Task: estimate the PBEsol result for I on the Se site (4-fold site) in BaMgCuSe₃ (Cmcm) (site fraction 1/18).
Answer: density of states within about 0.4 eV of the Fermi energy 0.623 states/eV per atom

Q: What does HSE06 give for Sr₂NiAuN (P4/mmm)?
A: The density of states within about 0.4 eV of the Fermi energy is 0.392 states/eV per atom.

Task: estimate the WC result for SrCaMg₈Ge₆ (I4/mmm).
Answer: density of states within about 0.4 eV of the Fermi energy 0.196 states/eV per atom and alloy formation enthalpy from the P4/mmm parent compounds SrMg₄Ge₃ and CaMg₄Ge₃ 0.891 meV atom⁻¹

Q: What does LDA give for In4Al2N5As (Cm)?
A: The density of states within about 0.4 eV of the Fermi energy is 0.078 states/eV per atom.

Task: estimate the optB88-vdW result for Li on the Al site (site 4 of 4) in Mo₃Al₈ (C2/m) (site fraction 1/24).
Answer: density of states within about 0.4 eV of the Fermi energy 0.323 states/eV per atom

Q: What does PBEsol give for Mg on the In site (site 2 of 2) in Ti₂In₅ (P4/mbm) (site fraction 1/20)?
A: The density of states within about 0.4 eV of the Fermi energy is 0.703 states/eV per atom.

Q: What does PBEsol give for Ag on the Ru site in RuZnSn₄ (I4/mcm) (site fraction 1/4)?
A: The density of states within about 0.4 eV of the Fermi energy is 0.424 states/eV per atom.

Task: estimate the rVV10 result for Pt on the Pd site in Nb₂Mn₃Pd (P6₃/mmc) (site fraction 1/6).
Answer: density of states within about 0.4 eV of the Fermi energy 1.009 states/eV per atom

Q: What does N12 give for Ca3Pd2Ag (P4/mmm)?
A: The density of states within about 0.4 eV of the Fermi energy is 0.424 states/eV per atom.

Task: estimate the r2SCAN+rVV10+SOC result for Ga on the Si site (site 4 of 4) in CoPd₃Si₄ (Pm) (site fraction 1/16).
Answer: density of states within about 0.4 eV of the Fermi energy 0.232 states/eV per atom

Task: estimate the BEEF-vdW result for Zr₂Rh₃Ni₃ (Pmmm).
Answer: density of states within about 0.4 eV of the Fermi energy 0.873 states/eV per atom, near-EF spin polarization -13.97 % and maximum spin magnetic moment on a single atom 0.304 μ_B

Task: estimate the HSE06 result for Sr₂Zn₃Al (P6̄m2).
Answer: density of states within about 0.4 eV of the Fermi energy 0.510 states/eV per atom

Q: What does LDA give for Mo₃Rh (Pm3̄n)?
A: The density of states within about 0.4 eV of the Fermi energy is 1.181 states/eV per atom.

Task: estimate the HSE06 result for neutral Zn on the Ag site in Y₅AgZn₂ (Fmmm) (calculated in a cell of 32 atoms).
Answer: density of states within about 0.4 eV of the Fermi energy 0.812 states/eV per atom

Q: What does r²SCAN give for NbRhP (Pnma)?
A: The density of states within about 0.4 eV of the Fermi energy is 0.583 states/eV per atom.

Task: estimate the r²SCAN result for a neutral vacancy on the Si sublattice (next to 3 Si and 1 Sn) in Sn₄GeSi₃ (R3m) (calculated in a cell of 32 atoms) (remark: doubtful: the average over energy may be far from the value at the Fermi level itself, and can even change the other way).
Answer: density of states within about 0.4 eV of the Fermi energy 0.238 states/eV per atom

Q: What does PBEsol give for GdFeSi (P4/nmm)?
A: The density of states within about 0.4 eV of the Fermi energy is 0.924 states/eV per atom, the near-EF spin polarization is -5.13 % and the maximum spin magnetic moment on a single atom is 7.061 μ_B.

Q: What does HSE12 give for neutral Al on the Pt site (next to 6 Al and 2 Cu) in Pt₂CuAl₃ (P4̄m2) (calculated in a cell of 24 atoms)?
A: The density of states within about 0.4 eV of the Fermi energy is 0.324 states/eV per atom.

Q: What does PBEsol give for a neutral vacancy on the Pt sublattice (site 2 of 2) in Y₄RuPt₃ (P4/mmm) (calculated in a cell of 32 atoms)?
A: The density of states within about 0.4 eV of the Fermi energy is 0.498 states/eV per atom.

Task: estimate the PBEsol result for Fe₃Pt₂Ni₃ (Pmmm).
Answer: density of states within about 0.4 eV of the Fermi energy 0.862 states/eV per atom, near-EF spin polarization -37.28 % and maximum spin magnetic moment on a single atom 2.989 μ_B

Task: estimate the PBEsol result for W substituting for Ti (site 1 of 3) in Ti5C3Si2 (R-3m) (1 in 20).
Answer: density of states within about 0.4 eV of the Fermi energy 0.346 states/eV per atom

Q: What does r²SCAN give for V₈GaC₄ (P1̄)?
A: The density of states within about 0.4 eV of the Fermi energy is 0.645 states/eV per atom.

Q: What does LDA give for Bi on the Pb site in Pb₂TiNbO₆ (P4/mmm) (site fraction 1/8)?
A: The density of states within about 0.4 eV of the Fermi energy is 0.327 states/eV per atom.

Q: What does M11-L give for TaWN (P4/nmm)?
A: The density of states within about 0.4 eV of the Fermi energy is 0.254 states/eV per atom.